Calculated properties

formula	space group	functional	E$_{form}$ [eV per atom]
ScPt$_{2}$Al$_{3}$	P6/mmm	DFT-HSE06	-1.06
SnHfO3	P21/m	DFT-PBEsol	-2.63
HfNbGe$_{2}$	Imm2	PET-OMat-S (machine-learned potential)	-0.23
ReRh$_{2}$	Cmcm	DFT-r2SCAN	-0.19